First-principles data

Task: estimate the r2SCAN+rVV10 with HSE06 band edges result for a TmIn₃(110)/K₂Pt(110) Schottky contact (remark: this method failed a lab check: a barrier's change between two metals on one substrate; 4f levels left out).
Answer: electron barrier 0.17 eV and hole barrier 1.66 eV

Task: estimate the r2SCAN with HSE06 band edges result for Lu3Si5 on GaAs(001) (remark: this method failed a lab check: a barrier's change between two contacts on one III–V crystal; this method failed a lab check: a barrier's change between two nitrides or other such compounds on Si or Ge).
Answer: electron barrier 0.54 eV and hole barrier 0.69 eV